Task: estimate the r²SCAN+U result for WO2 [Fm-3m].
Answer: electron density of states mass 1.5 m_e, effective density of conduction states at 300 K 4.8e+19 per cm³, distance to the next conduction band of its spin 0.00 eV, distance to the conduction bottom of the other spin 0.34 eV, hole mass 1.0 m_e and hole density of states mass 2.8 m_e

Task: estimate the HSE06 result for Na2TlCrF8 [Cmmm].
Answer: calculated least direct gap 3.37 eV and calculated band gap with spin-orbit coupling 3.30 eV